- NaMgP (space group P4/nmm): PBEsol formation energy -0.6 eV per atom
- TaNi3Al2 (space group P4/mmm): r2SCAN formation energy -0.5 eV per atom
- IrCuAl4 (space group I422): PET-OMat-S (machine-learned potential) formation energy -0.4 eV per atom
- Sn3Si2Ge (space group Imm2): HSE06 formation energy 0.1 eV per atom
- RbMgRhH6 (space group F-43m): r2SCAN formation energy -0.2 eV per atom
- BaPt2As (space group I-42d): optB88-vdW formation energy -0.8 eV per atom
- Pb4HgSTe4 (space group R3m): TPSS (remark: doubtful: it includes the strain energy of another functional's geometry) formation energy -0.2 eV per atom
- HfPb2GeO8 (space group Cmm2): LDA (remark: doubtful: it includes the strain energy of another functional's geometry) formation energy -2.0 eV per atom
- TiCo4Al3 (space group I4/mmm): AM05 (remark: doubtful: it includes the strain energy of another functional's geometry) formation energy -0.6 eV per atom
- Pb3Zr2SnO9 (space group P3m1): r2SCAN formation energy -2.3 eV per atom
- Pb5SnS5Te (space group P3m1): rMS-RPBEl (remark: doubtful: it includes the strain energy of another functional's geometry) formation energy -0.3 eV per atom
- MoNi5 (space group Cmmm): r2SCAN formation energy 0.0 eV per atom